Computed values

Q: What does PBE0@PBE give for beta-TeO3?
A: The calculated smallest direct gap is 3.116 eV.

Q: What does PBE0@PBE give for LiAgF4 in P21/c?
A: The calculated smallest direct gap is 4.525 eV.

Task: estimate the HSE06@PBE result for YAlO3 in Imma (biaxially strained by -2% in the (001) plane).
Answer: calculated smallest direct gap 6.154 eV

Q: What does PBE0@PBE give for HfMoO5 in Pm (under uniaxial strain of -1.5% in the [100] direction)?
A: The calculated smallest direct gap is 3.045 eV.

As measured, ZnSe (F-43m) at ambient pressure has a band gap of 2.58 eV (298 K).
Q: What does PBE0@PBE give for cubic ZnSe (at 3 GPa)?
A: The calculated smallest direct gap is 3.076 eV.

Q: What does PBEsol give for PtPdSe4 in P21/c (biaxially strained by +1% in the (001) plane) (remark: doubtful: the gap is so narrow that the bands may be crossed or inverted)?
A: The calculated smallest direct gap is 0.534 eV.

Q: What does HSE06@PBE give for NaOH in Pbcm (biaxially strained by -0.75% in the (010) plane)?
A: The calculated smallest direct gap is 5.288 eV.

Q: What does HSE06@PBE give for ordered Ga0.875Al0.125N in P3m1 (biaxially strained by +1% in the (0001) plane)?
A: The calculated smallest direct gap is 3.311 eV.

As measured, Sn3N4 (γ, spinel, Fd-3m) has a band gap of 1.6 eV (direct, approximate).
Task: estimate the WC result for Sn3N4 in I-43d.
Answer: calculated smallest direct gap 0.292 eV

Q: What does B3LYP give for Bi8Te9 in R-3m (biaxially strained by -2% in the (0001) plane) (remark: doubtful)?
A: The calculated smallest direct gap is 0.396 eV.

When unstrained ZnTe (sphalerite, F-43m) is measured, the band gap is 2.2 eV.
Q: What does PBEsol give for ZnTe in P63mc (under uniaxial strain of -0.5% in the [0001] direction)?
A: The calculated smallest direct gap is 1.326 eV.

Q: What does PBEsol+SOC give for a 2D slab of GeSe (in-plane strain: +3%, biaxial)?
A: The calculated smallest direct gap is 1.104 eV.

Q: What does r2SCAN give for ordered Cd0.5Zn0.5SiO3 in R3 (biaxially strained by +1.5% in the (0001) plane)?
A: The calculated smallest direct gap is 3.736 eV.

Task: estimate the HSE06@PBE result for ordered Sn0.5Ge0.5O2 in R-3m.
Answer: calculated smallest direct gap 3.967 eV

Q: What does HSE06 give for In3Al2P3As2 in Imm2?
A: The calculated smallest direct gap is 1.846 eV.

Q: What does LAK give for ordered InP0.25As0.5Sb0.25 in Cm (-2.25% biaxial strain parallel to (001), zero out-of-plane strain)?
A: The calculated smallest direct gap is 0.460 eV.